{"formula": "PdCu2Ga", "sg": "P4/mmm", "xc": "r²SCAN", "atomic volume [Å3/atom]": 13}
{"formula": "Hf2NiGa3", "sg": "R-3m", "xc": "rMS-RPBEl", "DOS near E_F (about ±0.2 eV) [states/eV per atom]": 0.759}
{"formula": "AgGa3As2Te2", "sg": "P-4m2", "xc": "HSE06", "calculated energy gap [eV]": 0.7}
{"formula": "MgCd5S6", "sg": "R3", "xc": "HISS+SOC", "calculated energy gap [eV]": 3.0}